Computed values

Formula & Symmetry & Case & Functional & Remark & Result \\
\hline
cubic aluminum arsenide (AlAs) & F4̄3m & γ-line for a rigid shift of 1/2[11̄0] on the (111) plane, in the shuffle set, under 3% compressive strain along the plane's normal, counting the work against that constant stress & PBEsol on r²SCAN geometries & not checked against measurements & unstable stacking energy, atoms relaxed laterally as well as along the fault normal 841 mJ/m² \\
wurtzite GaN alloyed with Sr and Sn at 25% and 25% of the cation sites, respectively & - & stress-free, one quasi-random Ga24Sr12Sn12N48 cell & HSE & not checked against measurements & stiffened longitudinal acoustic velocity along c 5.98 km/s \\